DFT results

Task: estimate the PBEsol on HSE06 geometries result for the Al-vacancy pair (AlHf–VO) in monoclinic ZrHfO4 in Pc (polar orthorhombic phase, Hf and Zr in alternate (001) planes, charge 0, spin 1/2, on the O site with 2 Hf and 2 Zr at a mean 2.19 Å, about C1 symmetry, nucleus: O with 1 Al at 2.01 Å, 2 Zr at 2.19 to 2.46 Å and 1 Hf at 2.21 Å, 2.21 Å from the atom with the most spin).
Answer: isotropic ¹⁷O hyperfine constant A_iso -7.15 MHz, ¹⁷O anisotropic hfi parameter (A∥ − a)/2 -1.97 MHz, C_Q(¹⁷O) -1.20 MHz and spin density integrated over the atom's Voronoi cell 0.034 electrons

Task: estimate the r2SCAN+rVV10//rev-vdW-DF2 result for the MoO2(C2H5)I/Mo(110) adsorption system (remark: the same calculation in rev-vdW-DF2 missed its lab check).
Answer: energy of formation from Mo(s), CH4(g), HI(g), H2O(g) and H2(g) -3.96 eV

Q: What does PBE0-D3(BJ) give for the gas-phase reaction GeMe3(NEt2) → GeMe2(NEt2) + Me?
A: The BDE_298 is 310.6 kJ/mol and the entropy of reaction at 298 K and 1 bar is 163 J/(mol K).

Q: What does DFT-r2SCAN give for an O atom (bonded to 1 Ga and 2 Zn at 1.80 to 1.96 Å) in non-crystalline Ga-Zn oxide of metal composition Ga:Zn = 1:2 (sample 2, generated by quenching, no defect introduced) (remark: such values missed their lab check; a learned potential made the glass)?
A: The ¹⁷O quadrupole coupling constant (C_Q) is 5.68 MHz and the EFG tensor asymmetry is 0.66.